Within harmonic transition-state theory on optB88-vdW//rev-vdW-DF2, the Ti(CH3)2* + H* reaction yielding Ti(CH3)* + CH4* on the Si-terminated (021) face of TiSi2 in the C49 structure (axis convention a < c < b) (remark: the same calculation in rev-vdW-DF2 missed its lab check on barriers; the barrier may be far too high, as the path may not begin at the reactant's lowest pose; the path may not begin at the reactant's pose) is found to have a log10 of the reverse reaction rate per site in s⁻¹ at unit coverages and 300 °C of 0.7.
Within harmonic transition-state theory on RPBE//rev-vdW-DF2, Me-amd loss from adsorbed Al(Me-amd)(C2H5)2, giving Al(C2H5)2* + Me-amd*, on Al/Ni-terminated NiAl(110) (Me-amd: N,N'-dimethylacetamidinate) is found to have a log10 of the reverse reaction rate per site in s⁻¹ at unit coverages and 300 °C of 5.3 and a log10 of the reaction probability per incident gas molecule at 300 °C of -16.1.
the reaction MoO2(acac)2* → MoO2(CH3C(O)CC(CH3)O)(acac)* + H* on Mo(110) (acac: acetylacetonate) was studied in harmonic transition-state theory on r2SCAN+rVV10//rev-vdW-DF2 (remark: the same calculation in rev-vdW-DF2 missed its lab check on barriers; close to its periodic image, so may depend on the cell's size), where its log10 of the reverse reaction rate per site in s⁻¹ at unit coverages and 300 °C equals -4.5.
Within harmonic transition-state theory on RPBE//rev-vdW-DF2, the reaction Al(CH3CH(CH2)CH3)2(EtCp)* → Al(CH3CH(CH2)CH3)2* + (EtCp)* on Al/Co-terminated CoAl(110) is found to have a log10 of the reverse reaction rate per site in s⁻¹ at unit coverages and 300 °C of 7.2 and a log10 of the reaction probability per incident gas molecule at 300 °C of -6.1.
Al(CH3)2F(a) → Al(CH3)2(a) + F(a) on the Ru(0001) facet was studied in harmonic transition-state theory on rev-vdW-DF2 (remark: this method missed its lab check on barriers; only an estimate, as no saddle converged; a reactant or product has no intact minimum), where its log10 of the reverse reaction rate per site in s⁻¹ at unit coverages and 300 °C equals 11.9.
WOI2(ads) → WOI(ads) + I(ads) on Si-terminated tetragonal WSi2(112) was studied in harmonic transition-state theory on RPBE//rev-vdW-DF2 (remark: no saddle, as the path falls straight to the products), where its log10 of the reverse reaction rate per site in s⁻¹ at unit coverages and 300 °C equals 4.3.
the reaction SiH2OCH(CH2N(CH3)2)(CH3)* → SiHOCH(CH2N(CH3)2)(CH3)* + H* on Ni/Si-terminated NiSi(111) was studied in harmonic transition-state theory on optB88-vdW//rev-vdW-DF2 (remark: the same calculation in rev-vdW-DF2 missed its lab check on barriers; the surface itself rearranges; the barrier may be too low, as DFT didn't follow the whole path), where its log10 of the reverse reaction rate per site in s⁻¹ at unit coverages and 300 °C equals 7.4.
the reaction SiBr2I2* → SiBr2I* + I* on Si-terminated hexagonal MoSi2(10-11) was studied in harmonic transition-state theory on RPBE//rev-vdW-DF2 (remark: the surface itself rearranges; no saddle, as the path falls straight to the products), where its log10 of the reverse reaction rate per site in s⁻¹ at unit coverages and 300 °C equals 2.9 and its log10 of the reaction probability per incident gas molecule at 300 °C equals -11.3.
Within harmonic transition-state theory on r2SCAN+rVV10//rev-vdW-DF2, the reaction Al(CH3)3Cl* + Rh(PF3)2* → Rh(CH3)(PF3)2* + Al(CH3)2Cl* on Rh(111) (remark: the same calculation in rev-vdW-DF2 missed its lab check on barriers; a lower path, on which other bonds change too, may exist; only an estimate, as no saddle converged; the slab's lower magnetic state isn't used) is found to have a log10 of the reverse reaction rate per site in s⁻¹ at unit coverages and 300 °C of -2.2.
Within harmonic transition-state theory on r2SCAN+rVV10//rev-vdW-DF2, the reaction Al(C2H5)(hfac)* → Al(C2H5)* + hfac* on Al-terminated θ-CuAl2(001) (hfac: hexafluoroacetylacetonate) (remark: the same calculation in rev-vdW-DF2 missed its lab check on barriers; the surface itself rearranges; no saddle was found on the path) is found to have a log10 of the reverse reaction rate per site in s⁻¹ at unit coverages and 300 °C of 7.3.
the dissociation of SiH3N(C(CH3)(NCH3))(CH3)* into Me-amd* and SiH3* on Cu(111) (Me-amd: N,N'-dimethylacetamidinate) was studied in harmonic transition-state theory on RPBE//rev-vdW-DF2 (remark: it probably has a faster way to split), where its log10 of the reverse reaction rate per site in s⁻¹ at unit coverages and 300 °C equals 3.6 and its log10 of the reaction probability per incident gas molecule at 300 °C equals -18.3.
Within harmonic transition-state theory on RPBE//rev-vdW-DF2, Al(CH3) + H → Al + CH4 (all species adsorbed on Al-terminated RuAl(100)) is found to have a log10 of the reverse reaction rate per site in s⁻¹ at unit coverages and 300 °C of -4.5.
TaCl5* + H* → TaCl4* + HCl* on Al-terminated Al3Ta(110) was studied in harmonic transition-state theory on rev-vdW-DF2 (remark: this method missed its lab check on barriers; the program warned about an electronic state; only an estimate, as no saddle converged), where its log10 of the reverse reaction rate per site in s⁻¹ at unit coverages and 300 °C equals 6.5.
the reaction Al(CH3)2* + RhCl3* → Al(CH3)2Cl* + RhCl2* on Al/Rh-terminated RhAl(110) was studied in harmonic transition-state theory on r2SCAN+rVV10//rev-vdW-DF2 (remark: the same calculation in rev-vdW-DF2 missed its lab check on barriers; close to its periodic image, so may depend on the cell's size; no saddle, as the path falls straight to the products), where its log10 of the reverse reaction rate per site in s⁻¹ at unit coverages and 300 °C equals 6.3.
Within harmonic transition-state theory on RPBE//rev-vdW-DF2, Mo(NH2)Cl* → MoCl* + NH2* on the Mo/N-terminated β-Mo2N(001) surface is found to have a log10 of the reverse reaction rate per site in s⁻¹ at unit coverages and 300 °C of 9.2.
loss of one F atom from adsorbed SiFI3 to the surface, forming SiI3* and F*, on Si-terminated NbSi2(10-12) was studied in harmonic transition-state theory on RPBE//rev-vdW-DF2 (remark: the path may rise further; only an estimate, as no saddle converged), where its log10 of the reverse reaction rate per site in s⁻¹ at unit coverages and 300 °C equals 3.0 and its log10 of the reaction probability per incident gas molecule at 300 °C equals -11.8.
the reaction CH3CHCH2* → CH2CHCH2* + H* on Co/Si-terminated CoSi(100) precovered with 15.4 Si per nm² (1.17 nm² cell) was studied in harmonic transition-state theory on RPBE//rev-vdW-DF2 (remark: the surface itself rearranges; the layer rearranges into a higher form than its reference, and a lower one may exist; the barrier may be too high, as the path starts above the reactants' lowest state), where its log10 of the reverse reaction rate per site in s⁻¹ at unit coverages and 300 °C equals 2.9.